Computed values

Crystal  Space group  Case  Functional  Remark  Result
(110) Zr3ZnN surface  Cmcm  12.7 Å thick film  BEEF-vdW  -  near-Fermi-level density of states (DOS, window half-width ≈ 0.2 eV) 0.928 states/eV per atom
Fe4Pt5Ni4  I4/m  -  PBEsol  without LO-TO splitting  ω_max(Γ) 266 1/cm
CuHg2InS4  Pmn21  -  r²SCAN  -  lattice parameter a 8.021 Å; unit cell dimension b 7.059 Å; c-axis length 6.650 Å
stibnite Sb2S3  Pnma  substitutional Hf on the Sb site (3-fold site), 1 in every 16 substituted  r2SCAN+D3(BJ)  doubtful  ΔE_sub -2.8 eV
TiGaF6  R-3  -  LDA  -  near-Fermi-level density of states (DOS, window half-width ≈ 0.4 eV) 0.518 states/eV per atom; spin polarization ratio near the Fermi energy 96.85 %; highest spin moment of any atom 0.880 Bohr magnetons
ordered Ga0.125Al0.875N  Amm2  neutral Ga-on-Al antisite (site 5 of 5), 64 atoms per supercell  PBEsol  doubtful: the cell isn't fully relaxed  calculated maximum gap around the Fermi energy 2.833 eV; calculated highest occupied to lowest unoccupied eigenvalue gap 2.833 eV
(101) LaCr2P2 surface  I4/mmm  7.1 Å thick film  rev-vdW-DF2  doubtful: it includes the strain energy of another functional's geometry  surface energy 1.7 J/m^2
MnFeRh4Al2  P4/mmm  -  LDA  -  near-Fermi-level density of states (DOS, window half-width ≈ 0.4 eV) 0.592 states/eV per atom; spin polarization ratio near the Fermi energy -22.71 %; highest spin moment of any atom 3.653 Bohr magnetons
ordered AgAlS0.5Se1.5  C2  -  LDA  -  CBM effective mass 0.15 m0
VSn2S2Se4  Cm  sheet, 1-layer  r2SCAN+D3(BJ)  -  near-Fermi-level density of states (DOS, window half-width ≈ 0.2 eV) 0.293 states/eV per atom; spin polarization ratio near the Fermi energy 77.75 %; highest spin moment of any atom 1.277 Bohr magnetons
HfZr2Pt4Sb4  I-42m  neutral Hf interstitial, 33-atom cell, from the pure elements  AM05  doubtful: it includes the strain energy of another functional's geometry  defect formation enthalpy ΔH_f 0.6 eV
LaIrAl2  R3m  substitutional Co on the Ir site, 1 in every 16 substituted  vdW-DF2  doubtful: it includes the strain energy of another functional's geometry  ΔE_sub 1.5 eV
Ti3ZnN  P63/mmc  -  optPBE-vdW  -  near-Fermi-level density of states (DOS, window half-width ≈ 0.4 eV) 0.520 states/eV per atom
In6GaBi  P4/mmm  Mg substituting for In (next to 4 Ga and 8 In), 1 in 24  LDA  -  near-Fermi-level density of states (DOS, window half-width ≈ 0.4 eV) 0.430 states/eV per atom
titanite-type CaGe2O5  C2/c  substitutional Ga on the Ge site (6-fold site), 1 in every 8 substituted  r2SCAN+rVV10  -  ΔE_sub 1.5 eV
ordered Hf0.5Zr0.25Ti0.25N  R-3m  -  PBEsol  -  near-Fermi-level density of states (DOS, window half-width ≈ 0.4 eV) 0.332 states/eV per atom